Simulation summary

Task: estimate the DFT-HSE06 result for V_Pt^× in AuCu9Pt2 (P4/mmm) (calculated in a cell of 48 atoms).
Answer: average DOS within approximately ±0.4 eV of the Fermi level 0.209 states/eV per atom